Computed values

Task: estimate the r2SCAN+rVV10 result for Hf₀.₇₅Zr₀.₂₅O₂ with the monoclinic P21/c structure, Gd acceptors on 6.25% of the cation sublattice, O-site vacancies (1.56%) providing charge compensation (zero external stress, random alloy modelled by one Hf₂₃Zr₇Gd₂O₆₃ SQS).
Answer: mean atomic charge of Gd from Bader analysis 2.20 e, mean atomic charge of Hf from Bader analysis 2.72 e, mean atomic charge of Zr from Bader analysis 2.68 e and mean atomic charge of O from Bader analysis -1.36 e